First-principles data

The Hf$_\text{i}$ defect in diamond cubic Si (charge +2, spin 1, about C3v symmetry, nucleus: Si with 4 Si at 2.35 to 2.36 Å, 4.53 Å from the atom with the most spin, mean of 6 alike) was studied in HSE06 (remark: the ground state is unsure), where its integrated spin magnetization in the atom's Voronoi volume equals 0.010 electrons, its site-projected net spin of s character (PAW sphere) equals 0.002 electrons and its atomic d spin population ρ$_{d}$ (PAW sphere) equals 0.001 electrons. the vanadium–technetium neutral-atom pair in isolation (most stable electronic state found within the spin-unrestricted approach) was studied in scalar-relativistic PBE0 (remark: unlike r2SCAN's), where its net number of unpaired electrons at 0.45 Å equals 2 and its net number of unpaired electrons at 0.5 Å equals 2. Within r2SCAN-D4/SMD//B3LYP-D4, the aqueous cleavage of the Si-F bond of Si(OSiH3)2(OH)-F (a cluster model of fluorinated SiO2) by OH⁻ (extra explicit waters: 3, etchant: 1 M, mechanism: associative) (remark: this method missed its lab check) is found to have a maximum Gibbs energy rise from the reactants or any minimum to a later transition state at 25 °C of 57.0 kJ mol⁻¹ and a lg(k/s⁻¹) per bond from Eyring theory at 25 °C and c(etchant) = 1 mol/L of 2.8. the palladium–tellurium neutral-atom pair in isolation (lowest-energy electronic solution found, classical scattering integral over the repulsive part of the pair potential, energy as E$_{CM}$) was studied in scalar-relativistic CCSD(T) (remark: not checked against measurements), where its MTCS at 100 eV equals 5.33 Å². The Si$_\text{i}$ defect in beta-Si$_{3}$N$_{4}$ in #176 (spin state with total moment 0 μB for defect charge 0 and 1 μB for defect charge -1) was studied in DD-r2SCAN + one-dimensional multiphonon theory with HSE06 coupling (remark: the spin is unsure; a lower electronic state was found; one vibration describes it poorly; from an extrapolated curve; near or past the s-wave limit, so it only shows fast capture; depends on where the coupling is taken; such values missed their lab check badly, and real capture can be far faster), where its direct multiphonon electron capture cross-section at 300 K, charge state 0 equals 1.4e-14 cm². Within HSE06, the O$_\text{i}$–Sn$_\text{Ga}$ center in Ga1 In1 O4 Zn1 in #10 (Ga and Zn ordered in rows, charge 0, spin 1/2, about C1 symmetry, nucleus: In with 6 O at 2.14 to 2.22 Å, 4.04 Å from the atom with the most spin) (remark: this charge is never the stable one; the isotropic part lacks core polarization) is found to have an A(¹¹⁵In) principal value (smallest in magnitude) of -17.1 MHz, an intermediate-magnitude principal value of the ¹¹⁵In hyperfine tensor of -21.4 MHz and a principal ¹¹⁵In hyperfine coupling constant of largest magnitude of -21.8 MHz. The reaction Ge2H6(g) + H* → GeH3* + GeH4(g) (exchange with a surface group; the molecule's Ge atom gives one of its own H atoms to the leaving group, and takes the surface's) at a surface Ge atom on (2×1) phase of H-covered Ge(001) (slab model with a 2.56 nm² lateral cell) was studied in RPBE//r2SCAN+rVV10 (remark: not checked against measurements), where its E$_{a}$ from the adsorbed state equals 1.23 eV, its saddle-point energy relative to the separated reactants equals 1.61 eV, its activation energy of the reverse reaction starting from the adsorbed products equals 1.54 eV and its effective energy barrier including the desorption step (largest climb from any state to any later state) equals 1.61 eV. Within r²SCAN, a free-standing 4.91 nm thick (111) film of CoSi2 in Fm-3m (48 atomic layers, both faces Si-terminated and cut 0.77 Å above the next Co layer, 300 K, current along [10-1], by projection on atomic spheres) is found to have a ballistic conductance projected onto layer 7 from the top (Si), normalised to the total of 0.7 %, a ballistic conductance projected onto layer 8 from the top (Co), normalised to the total of 4.9 %, a ballistic conductance projected onto layer 9 from the top (Si), normalised to the total of 0.6 %, a ballistic conductance projected onto layer 10 from the top (Si), normalised to the total of 0.6 %, a ballistic conductance projected onto layer 11 from the top (Co), normalised to the total of 4.6 % and a ballistic conductance projected onto layer 12 from the top (Si), normalised to the total of 0.6 %. a free-standing (101) film of 3 cation layers cut from tetragonal (P42/nmc) Hf0.5Zr0.5O2 (indexed on a 3.6 × 3.6 × 5.2 Å cell, Hf and Zr in alternate planes, in-plane lattice relaxed, with areas as cut, bare) was studied in one-shot HSE06 on r2SCAN+rVV10 orbitals and geometries (remark: not checked against measurements; the film left that phase as it relaxed, and what it became depends on the search; the k-mesh can miss a band edge), where its ionization energy averaged over both surfaces equals 8.33 eV, its E$_{ea}$ averaged over the two sides equals 2.73 eV and its theoretical energy gap (counting any surface states) equals 5.6 eV. Within ωB97M-V//ωB97X-D3(BJ), the gas-phase dissociation MoCl3(PMe3)2 → MoCl3(PMe3) + PMe3 (remark: not checked against measurements; a ground state's spin is unsure) is found to have a BDE at 0 K of 1.49 eV. The V$_\text{O}$–Ge$_\text{Al}$ center in sapphire (Al$_{2}$O$_{3}$) (most favourable atomic arrangement for each defect charge) was studied in HSE06 (remark: not checked against measurements), where its acceptor level (0/−1) above E$_{v}$ equals 6.02 eV, its dε(0/-1)/dP, referenced to the VBM equals 24 meV/GPa and its pressure coefficient of the energy separation from the (0/-1) level up to the CBM equals 27 meV/GPa. Within RPBE//rev-vdW-DF2, Ru(cyclo[CCHCHCHCH]) adsorbed on Ru(0001) precovered with 3.9 O per nm² (1.02 nm² cell) (remark: the same calculation in rev-vdW-DF2 missed its lab check on clean surfaces) is found to have a formation energy referenced to solid Ru and gas-phase CH$_{4}$ and H$_{2}$ of 8.22 eV and a change in E$_{ads}$ with respect to the pristine surface (positive = less strongly bound) of 1.03 eV. An O atom (bonded to 3 Ga; 2.87 Å from the defect) at interstitial H (charge -1; as a hydroxyl; nearest metals Ga at 2.4 Å, Zn at 2.6 Å, Ga at 2.6 Å, Ga at 2.6 Å and In at 2.9 Å) in amorphous mixed oxide of indium, gallium and zinc in the atomic proportions 2:1:1 was studied in LAK on r2SCAN geometries (remark: such values missed their lab check; a learned potential made the glass; the structure isn't a minimum in HSE06; metals trap two of the electrons, and in HSE06 such forms are almost never as stable as charge +1; includes a lasting rearrangement of the glass), where its ¹⁷O quadrupole coupling constant (C_Q) equals 4.48 MHz. Within HSE06, W on Ga's site in beta-Ga2O3 in C2/m (on the 4i site with 6 O neighbours at a mean 2.00 Å) is found to have a W–O nearest-neighbour bond length for charge +3 of 1.84 angstrom, a W displacement from the ideal lattice site, charge state +3 of 0.04 angstrom, a W–O nearest-neighbour bond length for charge +2 of 1.90 angstrom, a W displacement from the ideal lattice site, charge state +2 of 0.02 angstrom, a W–O nearest-neighbour bond length for charge +1 of 1.96 angstrom and a W displacement from the ideal lattice site, charge state +1 of 0.04 angstrom. A surface Si atom (bonded to 3 O, and to Al of the adsorbate; 1.7 Å below the adsorbate-free surface's top heavy atom) beside reacted AlCl (turned into AlClHO (with OH from the slab, on O and Si)) on hydroxylated α-cristobalite SiO$_{2}$(101) (single silanols, 4.9 OH/nm²) (at a coverage of 0.61/nm²) was studied in r2SCAN+rVV10 (remark: other products may be lower), where its shortest Si–O bond length equals 1.64 angstrom, its largest bond length d(Si–O) equals 1.66 angstrom and its Si–Al bond length to the adsorbate equals 2.49 angstrom. an unsupported ultrathin film of rutile-phase SnO$_{2}$ (P42/mnm) consisting of 6 cation planes parallel to (100) (1 adsorbed NH$_{3}$ per face in a 2×1 cell (30 Å²)) was studied in r2SCAN on r2SCAN+rVV10 geometries (remark: not checked against measurements; sensitive to the arrangement of H), where its absolute electrostatic potential energy difference between the vacuum regions on either side of the slab equals 0.00 eV. the gas-phase dissociative ionization e⁻ + TiCl(OMe)2 → TiCl(OMe) + OCH3⁺ (rearranged) + 2 e⁻ was studied in ωB97M-V//ωB97X-D3(BJ) (remark: not checked against measurements), where its thermochemical threshold E$_{th}$(0 K) equals 11.67 eV. Within ωB97X-D3(BJ), gaseous GaFBr⁻ (singlet, anion of: bromofluorogallium) is found to have a d(Ga–F) of 1.855 angstrom, a d(Ga–Br) of 2.579 angstrom and an angle Br-Ga-F of 97 deg. Within r²SCAN, Sn-doped Σ3 (112)[1-10] symmetric tilt grain boundary of fcc Rh (0.71 nm² per solute atom) (remark: not checked against measurements) is found to have a segregation energy to the free surface, referenced to a substitutional solute in bulk Rh, most favourable site on either fracture surface (negative favours segregation) of -1.68 eV. gaseous TeOBr2⁻ (doublet, anion of: dibromooxotellurium) was studied in ωB97X-D3(BJ), where its d(Te–O) equals 1.799 angstrom, its Te(center)–Br(ligand) distance equals 2.719 angstrom, its Br–Te–Br angle equals 167 deg and its angle Br-Te-O equals 96 deg. the gallium–molybdenum neutral-atom pair in isolation (lowest-energy electronic solution found, classical scattering integral over the repulsive part of the pair potential, energy as E$_{CM}$) was studied in scalar-relativistic CCSD(T) (remark: not checked against measurements), where its MTCS at 100 eV equals 4.27 Å², its MTCS at 300 eV equals 2.64 Å² and its MTCS at 1000 eV equals 1.43 Å². Within HSE06 ΔSCF on r2SCAN geometries, an O atom (of a hydroxyl; neighbours Zn at 2.03 Å (which has 3 O), In at 2.18 Å (5 O), In at 2.36 Å (6 O); H at 1.002 Å; 1.0 Å from the defect) at interstitial H (charge -1; as a hydroxyl; nearest metals Zn at 2.4 Å, In at 2.6 Å, Zn at 2.6 Å, In at 2.7 Å and Zn at 2.9 Å) in amorphous mixed oxide of indium, gallium and zinc in the atomic proportions 5:1:3 (remark: a learned potential made the glass; it may ionize in a larger cell; metals trap two of the electrons, and in HSE06 such forms are almost never as stable as charge +1; includes a lasting rearrangement of the glass; without the cell's charged background, about 0.2 eV higher per unit of positive charge) is found to have an O 1s core-level binding energy shift relative to the O average in the defect-free film of 0.87 eV. The reaction [C4H9S]* + HfI4 → I* + [C4H9S]HfI3 at a full inhibitor layer of butanethiol (bound by BuSH + OH* → C4H9S* + H2O; 3.3 per nm²) on OH-terminated amorphous HfO$_{2}$ (6.7 OH nm⁻²) (1.19 nm² of surface per supercell) was studied in r2SCAN+rVV10 (remark: not checked against measurements; in the adsorbed product the ligand only bridges to the surface; one patch of a glass that a learned potential made), where its energy of the adsorbed products relative to the separated reactants equals -0.96 eV. Within B2GP-PLYP-D3(BJ)//ωB97X-D3(BJ), gaseous Si(NHMe) (name: (methylamido)silicon) (remark: not checked against measurements) is found to have an IE_v of 6.64 eV and an adiabatic ionization energy of 6.58 eV.